TiSi2 growth by thermal ALD from successive pulses of TiCl4, SiHCl3 and H2 on a C54-TiSi2(111) substrate with Si termination, doses: 10 Pa for 2 s then 100 Pa for 10 s then 100 Pa for 10 s, with 5 s purges by a mean-field microkinetic model on r2SCAN+rVV10//rev-vdW-DF2 (worse than guessing on published processes) (remark: this model missed its lab check; saturation is unsure, as dense layers rebuild the surface; no growth of TiSi2; that may be false, as this functional puts deposition too far uphill) -> net Si atom uptake per ALD cycle at 200 °C 0.0053 atoms/nm², net Ti atom uptake per ALD cycle at 200 °C 0.00 atoms/nm², net Si atom uptake per ALD cycle at 300 °C 0.010 atoms/nm², net Ti atom uptake per ALD cycle at 300 °C 0.00 atoms/nm²